Formula & Space group & Case & Functional & Remark & Result \\
\hline
diamond cubic Si & #227 & N-N pair (N$_\text{i}$–N$_\text{i}$), charge 0, C2h symmetry, local vibrational mode: the 6th highest of 8, mostly of atoms other than the defect's N and N & r2SCAN & - & kinetic energy fraction of the mode localised on the largest contributor of the 4 Si neighbours at 1.73 Å from the defect N 0.22; 2nd largest fractional contribution to the mode kinetic energy among the 4 Si neighbours 1.73 Å away from the N of the defect 0.22; 3rd highest kinetic energy distribution (KED) fraction among the 4 silicon atoms 1.73 Å from the defect's nitrogen 0.19; fraction of the mode's kinetic energy on a Si atom 1.73 Å from the defect's N atom (4th largest fraction among 4 such atoms) 0.19; squared amplitude of the normalized mass-weighted eigenvector on a nearby Si atom (larger value of 2 such atoms) 0.03; fractional contribution of a nearby silicon atom to the kinetic energy of the mode (lesser of 2 such contributions) 0.03 \\
alpha-quartz SiO$_{2}$ & #154 & Na-C pair (Na$_\text{i}$–C$_\text{Si}$), charge +1, C1 symmetry, local vibrational mode: the 3rd highest of 5, in a phonon gap & r2SCAN & - & fraction of the mode's kinetic energy on one O atom 1.37 Å from the defect C atom 0.03; tilt of the defect C atom's oscillation direction away from the c-axis 63 degrees \\
beta-Ga$_{2}$O$_{3}$ & - & H-In pair (H$_\text{i}$–In$_\text{Ga}$), charge +1, at a 6-fold site of Ga, C1 symmetry, local vibrational mode: the highest of 3, mainly a stretch of O-H & r2SCAN & - & fraction of the mode's kinetic energy localized on the defect's H atom 0.94; fraction of the mode's kinetic energy on one O atom 1.00 Å from the defect H atom 0.06 \\
ordered Hf$_{0.5}$Zr$_{0.5}$O$_{2}$ & #7 & H-Al pair (H$_\text{i}$–Al$_\text{Hf}$), polar orthorhombic phase, Hf and Zr in alternate (001) planes, charge 0, C1 symmetry, local vibrational mode: the highest of 2, mainly a stretch of O-H & r2SCAN & - & fraction of the mode's kinetic energy localized on the defect's H atom 0.94; fraction of the mode's kinetic energy on one O atom 0.98 Å from the defect H atom 0.06 \\
ZnGaInO$_{4}$ & #10 & O-Al pair (O$_\text{i}$–Al$_\text{Zn}$), Ga and Zn ordered in rows, charge +1, C1 symmetry, local vibrational mode: the 4th highest of 4, mostly of atoms other than the defect's O and Al & r2SCAN & may lie within the host's longitudinal optical band & KE(O)/KE(mode) for O at 1.82 Å from defect Al (higher ratio of 2 such atoms) 0.20; fraction of the mode's kinetic energy on a nearby O atom (largest contribution among 4 such atoms) 0.09; mode kinetic energy fraction on the 2nd-largest contributor of 4 nearby O atoms 0.08; mode kinetic energy fraction on the 3rd-largest contributor of 4 nearby O atoms 0.07; fraction of the mode's kinetic energy localized on the defect's Al atom 0.07; fractional contribution to the kinetic energy of the mode from one oxygen atom located 1.45 Å from the defect oxygen 0.04 \\
monoclinic HfO2 & P21/c & Ba on Hf's site next to N on O's site, charge -1, at a 3-fold site of O, C1 symmetry, local vibrational mode: the only one, mainly a stretch of O-N & r2SCAN & - & fraction of the mode's kinetic energy localized on the defect's N atom 0.63; fraction of the mode's kinetic energy on one O atom 1.50 Å from the defect N atom 0.31 \\
α-Al2O3 & R-3c & C on Al's site next to interstitial O, charge -3, C1 symmetry, local vibrational mode: the highest of 3, shared by the defect's O and C & r2SCAN & - & fraction of the mode's kinetic energy localized on the defect's C atom 0.61; fraction of the mode's kinetic energy localized on the defect's O atom 0.35; tilt of the defect C atom's oscillation direction away from the c-axis 84 degrees \\
beta-Si$_{3}$N$_{4}$ & - & C on the Si site (C$_\text{Si}$), charge -2, C1 symmetry, local vibrational mode: the 2nd highest of 2 found about its light atoms, in a phonon gap & r2SCAN & the defect has a further local mode, which wasn't calculated; may lie within the host's longitudinal optical band & fraction of the mode's kinetic energy localized on the defect's C atom 0.24; KE(N)/KE(mode) for N at 1.51 Å from defect C (higher ratio of 2 such atoms) 0.16; fraction of the mode's kinetic energy on one N atom 1.53 Å from the defect C atom 0.12; squared amplitude of the normalized mass-weighted eigenvector on a nearby Si atom (larger value of 2 such atoms) 0.09; fraction of the mode's kinetic energy on a nearby N atom 0.07; fractional contribution of a nearby silicon atom to the kinetic energy of the mode (lesser of 2 such contributions) 0.07 \\
hexagonal GaN & - & N interstitial (N$_\text{i}$), charge -1, Cs symmetry, local vibrational mode: the 5th highest of 5, in a phonon gap & r2SCAN & - & fraction of the mode's kinetic energy localized on the defect's N atom 0.47; fraction of the mode's kinetic energy on a nearby Ga atom 0.17; fraction of the mode's kinetic energy on a Ga atom 1.84 Å from the defect's N atom (larger fraction of 2 such atoms) 0.06; lesser of the fractional contributions to the mode kinetic energy from the 2 Ga neighbours 1.84 Å away from the N of the defect 0.06; fractional contribution to the kinetic energy of the mode from one nitrogen atom located 1.45 Å from the defect nitrogen 0.03; tilt of the defect N atom's oscillation direction away from the c-axis 19 degrees \\
bixbyite In$_{2}$O$_{3}$ & #206 & N-F pair (N$_\text{O}$–F$_\text{O}$), charge 0, C1 symmetry, local vibrational mode: the only one & r2SCAN & - & fraction of the mode's kinetic energy localized on the defect's N atom 0.81; angle of the mode eigenvector to a ⟨100⟩ axis at the defect's nitrogen atom 23 degrees \\
monoclinic ZrO$_{2}$ & #14 & C-C pair (C$_\text{O}$–C$_\text{O}$), charge +2, at a 3-fold site of O, C1 symmetry, local vibrational mode: the only one, mainly a stretch of C-C & r2SCAN & the structure may be metastable in r2SCAN & fractional contribution to the mode's kinetic energy from the defect's other carbon atom 0.50; proportion of the vibrational mode's kinetic energy carried by one atom of the defect's carbon pair 0.50 \\
4H-SiC & P63mc & Ti on Si's site next to interstitial C, 4H polytype, charge +2, Cs symmetry, local vibrational mode: the 2nd highest of 2, mainly a stretch of Si-C, in a phonon gap & r2SCAN & - & fraction of the mode's kinetic energy localized on the defect's C atom 0.40; fractional contribution to the mode kinetic energy from a Si neighbour 1.88 Å away from the C of the defect 0.21; squared amplitude of the normalized mass-weighted eigenvector on a nearby C atom (larger value of 2 such atoms) 0.10; fractional contribution of a nearby carbon atom to the kinetic energy of the mode (lesser of 2 such contributions) 0.06; modal kinetic energy fraction (one C at 1.27 Å from the defect C) 0.03; tilt of the defect C atom's oscillation direction away from the c-axis 45 degrees \\
2H-WSe$_{2}$ & - & Nb-N pair (Nb$_\text{W}$–N$_\text{Se}$), 2H polytype, at the measured lattice, charge 0, Cs symmetry, local vibrational mode: the 2nd highest of 3, mainly a stretch of Nb-N & r2SCAN & - & fraction of the mode's kinetic energy localized on the defect's N atom 0.92; fractional contribution to the mode kinetic energy from a Nb neighbour 2.02 Å away from the N of the defect 0.06; tilt of the defect N atom's oscillation direction away from the c-axis 50 degrees \\
zinc-blende Si$_{0.5}$Ge$_{0.5}$ & - & C in an interstitial position (C$_\text{i}$), an ordered alloy, charge -1, Cs symmetry, local vibrational mode: the highest of 3 & r2SCAN & - & fraction of the mode's kinetic energy localized on the defect's C atom 0.83; fractional contribution to the mode kinetic energy from a Si neighbour 1.77 Å away from the C of the defect 0.09; fractional contribution to the mode kinetic energy from a Si neighbour 1.78 Å away from the C of the defect 0.08; angle of the mode eigenvector to a ⟨110⟩ axis at the defect's carbon atom 6 degrees \\
diamond-cubic Ge & - & Si-N pair (Si$_\text{Ge}$–N$_\text{Ge}$), at the measured lattice, charge 0, Cs symmetry, local vibrational mode: the 5th highest of 5 & r2SCAN & - & fraction of the mode's kinetic energy localized on the defect's Si atom 0.54; fraction of the mode's kinetic energy localized on the defect's N atom 0.16; fractional contribution to the mode kinetic energy from a Ge neighbour 2.01 Å away from the N of the defect 0.09; fractional contribution to the mode kinetic energy from a Ge neighbour 2.00 Å away from the N of the defect 0.08; fraction of the mode's kinetic energy on a Ge atom 2.50 Å from the defect's Si atom (larger fraction of 2 such atoms) 0.04; lesser of the fractional contributions to the mode kinetic energy from the 2 Ge neighbours 2.50 Å away from the Si of the defect 0.03 \\
periclase (MgO) & - & H-H pair (H$_\text{i}$–H$_\text{i}$), charge 0, C3v symmetry, local vibrational mode: the 2nd highest of 4, a hindered rotation of H2, far from harmonic, 2-fold degenerate & r2SCAN & the structure may be metastable in r2SCAN; the structure changed as it relaxed & fractional contribution to the mode's kinetic energy from the defect's other hydrogen atom 0.78; proportion of the vibrational mode's kinetic energy carried by one atom of the defect's hydrogen pair 0.21 \\
zinc-blende InP & F-43m & C on P's site next to S on P's site, charge 0, Cs symmetry, local vibrational mode: the 3rd highest of 3, mainly a stretch of In-C & r2SCAN & - & fraction of the mode's kinetic energy localized on the defect's C atom 0.95; fraction of the mode's kinetic energy on one In atom 2.25 Å from the defect C atom 0.03; angle of the mode eigenvector to a ⟨111⟩ axis at the defect's carbon atom 8 degrees \\
wurtzite ZnO & P63mc & Si on Zn's site, charge +2, C3v symmetry, local vibrational mode: the highest of 3, 2-fold degenerate & r2SCAN & - & fraction of the mode's kinetic energy localized on the defect's Si atom 0.45; highest single-atom kinetic energy fraction of the mode among 3 O neighbors at 1.66 Å from the defect Si atom 0.17; fraction of the mode's kinetic energy on an O atom 1.66 Å from the defect's Si (2nd largest fraction among 3 such atoms) 0.17; mode kinetic energy fraction on O at 1.66 Å from the defect Si atom (3rd highest value among 3 such neighbors) 0.17 \\
ZrSiO4 & I41/amd & F on O's site next to interstitial H, charge -1, C1 symmetry, local vibrational mode: the 4th highest of 4, in a phonon gap & r2SCAN & - & squared amplitude of the normalized mass-weighted eigenvector on a nearby O atom (larger value of 2 such atoms) 0.28; fraction of the mode's kinetic energy localized on the defect's H atom 0.24; fractional contribution to the mode kinetic energy from a Si neighbour 1.46 Å away from the H of the defect 0.18; fractional contribution of a nearby oxygen atom to the kinetic energy of the mode (lesser of 2 such contributions) 0.17; tilt of the defect H atom's oscillation direction away from the c-axis 34 degrees \\
zinc-blende GaAs & F-43m & Si on As's site next to interstitial H, charge 0, nearly C3v symmetry, local vibrational mode: the 6th highest of 6, shared by the defect's H and Si & r2SCAN & - & fraction of the mode's kinetic energy localized on the defect's H atom 0.40; fractional contribution to the mode kinetic energy from a Ga neighbour 1.70 Å away from the H of the defect 0.14; fraction of the mode's kinetic energy localized on the defect's Si atom 0.13; fraction of the mode's kinetic energy on a nearby As atom (largest contribution among 3 such atoms) 0.10; kinetic energy fraction of the mode localised on the largest contributor of the 3 Ga neighbours at 2.37 Å from the defect Si 0.04; 2nd largest fractional contribution to the mode kinetic energy among the 3 Ga neighbours 2.37 Å away from the Si of the defect 0.03 \\
zinc-blende AlAs & - & H in an interstitial position (H$_\text{i}$), charge +1, Cs but nearly C3v symmetry, local vibrational mode: the 5th highest of 6, a bend or wag of H across its bonds to As and Al, in a phonon gap & r2SCAN & - & fraction of the mode's kinetic energy localized on the defect's H atom 0.64; squared amplitude of the normalized mass-weighted eigenvector on a nearby Al atom (larger value of 2 such atoms) 0.05; fractional contribution of a nearby aluminum atom to the kinetic energy of the mode (lesser of 2 such contributions) 0.02; fraction of the mode's kinetic energy on one Al atom 1.82 Å from the defect H atom 0.02; angle of the mode eigenvector to a ⟨110⟩ axis at the defect's hydrogen atom 15 degrees \\
HfSiO4 & I41/amd & vacancy of O next to interstitial H, charge -1, C1 symmetry, local vibrational mode: the 2nd highest of 2 & r2SCAN & may lie within the host's longitudinal optical band & fraction of the mode's kinetic energy localized on the defect's H atom 0.77; fraction of the mode's kinetic energy on one O atom 2.17 Å from the defect H atom 0.11; tilt of the defect H atom's oscillation direction away from the c-axis 33 degrees \\
2H-MoS2 & P63/mmc & interstitial H next to interstitial H, 2H polytype, at the measured lattice, charge 0, Ci symmetry, local vibrational mode: the 3rd highest of 4, mainly a rattling of the whole H2 molecule & r2SCAN & - & proportion of the vibrational mode's kinetic energy carried by one atom of the defect's hydrogen pair 0.45; fractional contribution to the mode's kinetic energy from the defect's other hydrogen atom 0.45; angle between the c axis and the displacement of the other of the two H atoms in the defect 86 degrees \\
C & Fd-3m & interstitial C next to interstitial C, charge +1, C2h symmetry, local vibrational mode: the highest of 5 found about its light atoms, shared by the defect's C and C & r2SCAN & the defect has a further local mode, which wasn't calculated & proportion of the vibrational mode's kinetic energy carried by one atom of the defect's carbon pair 0.31; fractional contribution to the mode's kinetic energy from the defect's other carbon atom 0.31; weight in the mode's kinetic energy distribution (KED) of a single C at 1.33 Å from the defect C, highest of 4 such atoms 0.09; proportion of the mode's vibrational kinetic energy localised on one C neighbour 1.33 Å from the C of the defect (2nd highest of 4 such neighbours) 0.09; fraction of the mode's kinetic energy on one C atom 1.33 Å from the defect C (3rd largest among 4 such atoms) 0.09; weight in the mode's kinetic energy distribution (KED) of a single C at 1.33 Å from the defect C, 4th highest of 4 such atoms 0.09 \\